Calculated properties

Formula	System	Functional	Remark	non-dissociative adsorption energy (negative if bound) [eV]
AlN(0001), with NH2 on three in four of the top Al atoms and NH3 on the rest	bis(tert-butylimido)bis(dimethylamido)molybdenum adsorbed, 1.00 nm² cell	rev-vdW-DF2//r2SCAN+rVV10	not checked against measurements; crowded by its periodic images; the polar slab has an unscreened field	-0.86
Pt(111) (clean surface)	HfCl4 adsorbed on a full inhibitor layer of butanethiol (bound by BuSH → C4H9S* + ½ H2; 5.4 per nm²), lateral cell area: 1.67 nm²	r2SCAN+rVV10	not checked against measurements	-0.39
amorphous SiO$_2$ with 4.1 OH/nm²	bis(cyclopentadienyl)dihydridomolybdenum adsorbed on a full inhibitor layer of (dimethylamino)trimethylsilane (bound by SiMe3(NMe2) + H* → SiC3H9* + C2H7N; 2.8 per nm²), lateral cell area: 1.45 nm²	HSE06-D3(BJ)//r2SCAN+rVV10	not checked against measurements; one patch of a glass that a learned potential made; the slab has a lower form	-0.64
bare W(110)	(cyclopentadienyl)tris(dimethylamido)hafnium adsorbed on a full inhibitor layer of isopropanol (bound by iPrOH → C3H7O* + ½ H2; 4.0 per nm²), less one molecule per cell,, 1.48 nm² cell	optB88-vdW//r2SCAN+rVV10	not checked against measurements	-0.93
bare Ru(0001)	HfCl4 adsorbed on a full inhibitor layer of 2,2,6,6-tetramethyl-3,5-heptanedione (enol) (bound by Hthd → C11H19O2* + ½ H2; 1.9 per nm²), less one molecule per cell,, 1.57 nm² cell	optB88-vdW//r2SCAN+rVV10	not checked against measurements	-2.61
NH$_2$/NH-terminated amorphous Si$_3$N$_4$ (4.3 NH$_2$/nm², 4.3 NH/nm²)	trimethoxy(phenyl)silane adsorbed, lateral cell area: 1.16 nm²	ωB97M-V//r2SCAN+rVV10	not checked against measurements; one patch of a glass that a learned potential made; the reference surface relaxed to a lower form; the slab has a lower form	-1.09
Co native oxide surface model: wurtzite CoO(0001), 5.7 OH/nm², all bridging	H2O adsorbed on a full inhibitor layer of aniline (bound by aniline + OH* → C6H6N* + H2O; 3.6 per nm²), lateral cell area: 1.40 nm²	rev-vdW-DF2//r2SCAN+rVV10	r2SCAN+rVV10 missed its lab check on layers' densities and losses; includes a rearrangement of the surface; this method nearly closes the oxide's gap	-0.78
Mo(110) (clean surface)	H2 adsorbed, lateral cell area: 1.12 nm²	RPBE//r2SCAN+rVV10	not checked against measurements	-0.20
amorphous TiO$_2$ with 4.1 OH/nm²	HfCl4 adsorbed on a full inhibitor layer of butylphosphonic acid (bound by BuPO3H2 + OH* → PC4H10O3* + H2O; 3.4 per nm²), lateral cell area: 1.46 nm²	HSE06-D3(BJ)//r2SCAN+rVV10	not checked against measurements; one patch of a glass that a learned potential made	-1.67
Cu(111) (clean surface)	RuO4 adsorbed on a full inhibitor layer of ethanol (bound by EtOH → C2H5O* + ½ H2; 4.7 per nm²), less one molecule per cell,, lateral cell area: 1.48 nm²	rev-vdW-DF2//r2SCAN+rVV10	not checked against measurements; the inhibitors move aside, over an unknown barrier	-2.79
amorphous WO$_3$ slab with a surface OH density of 4.1 per nm², modeling the native oxide on tungsten	(1-ethyl-1,4-cyclohexadiene)(ethylbenzene)ruthenium adsorbed, lateral cell area: 1.46 nm²	rev-vdW-DF2//r2SCAN+rVV10	not checked against measurements; an electron probably moves on adsorption; crowded by its periodic images; may be too low, as electrons probably enter the slab's coarsely sampled conduction band; one patch of a glass that a learned potential made; the adsorbed molecule is an ion	-1.03
amorphous HfO2 with 6.7 OH per nm²	trimethylgallium adsorbed, 1.19 nm² cell	rev-vdW-DF2//r2SCAN+rVV10	not checked against measurements; one patch of a glass that a learned potential made	-0.89
bare TiN(100)	tricarbonyl(cycloheptatriene)molybdenum adsorbed on a full inhibitor layer of butanethiol (bound by BuSH → C4H9S* + ½ H2; 5.6 per nm²), less one molecule per cell,, 1.78 nm² cell	optB88-vdW//r2SCAN+rVV10	not checked against measurements; the reference layer relaxed to a lower form	-0.73
amorphous Al$_2$O$_3$ with 7.2 OH/nm²	MoOCl4 adsorbed on a full inhibitor layer of (dimethylamino)trimethylsilane (bound by SiMe3(NMe2) + H* → SiC3H9* + C2H7N; 2.7 per nm²), lateral cell area: 1.11 nm²	HSE06-D3(BJ)//r2SCAN+rVV10	not checked against measurements; one patch of a glass that a learned potential made; the slab has a lower form	-0.87
hydroxylated m-ZrO$_2$($\bar{1}$11) with 4.5 bridging OH/nm²	MoOF4 adsorbed, lateral cell area: 1.33 nm²	rev-vdW-DF2//r2SCAN+rVV10	not checked against measurements; includes a rearrangement of the surface	-2.55
amorphous Ta$_2$O$_5$ with 4.7 OH/nm²	bis(ethylcyclopentadienyl)ruthenium adsorbed on a full inhibitor layer of ethanol (bound by EtOH + OH* → C2H5O* + H2O; 4.7 per nm²), less one molecule per cell,, lateral cell area: 1.27 nm²	optB88-vdW//r2SCAN+rVV10	not checked against measurements; one patch of a glass that a learned potential made; the slab has a lower form	-1.06
Cu$_2$O(100) with a bridging OH density of 5.6 nm⁻², as a model of the native oxide on Cu	WF6 adsorbed, lateral cell area: 1.43 nm²	rev-vdW-DF2//r2SCAN+rVV10	not checked against measurements	-0.45
a-MoO$_3$ surface (4.1 OH nm⁻²) representing the native oxide of molybdenum	trichloro(cyclopentadienyl)hafnium adsorbed, lateral cell area: 1.46 nm²	HSE06-D3(BJ)//r2SCAN+rVV10	not checked against measurements; one patch of a glass that a learned potential made	-0.88